{"formula": "BrMoTe4", "case": "2D form", "xc": "DFT-r2SCAN", "lowest zone-centre optic mode frequency (negative when imaginary) [cm^-1]": 13.77}
{"formula": "Lu2O2Se", "sg": "P-3m1", "xc": "DFT-PBEsol", "lowest zone-centre optic mode frequency (negative when imaginary) [cm^-1]": 104.5, "average high-frequency dielectric constant": 5.635}
{"formula": "Se2Sn3Te", "sg": "I4/mmm", "xc": "DFT-PBEsol", "lowest zone-centre optic mode frequency (negative when imaginary) [cm^-1]": -27.66}
{"formula": "titanium sulfide TiS2", "sg": "P-3m1", "case": "+1.5% biaxial strain parallel to (0001)", "xc": "GFN1-xTB (tight binding)", "remark": "doubtful: it relaxed to a cell whose proportions differ from the given one's by over 8%", "lowest zone-centre optic mode frequency (negative when imaginary) [cm^-1]": 219.3}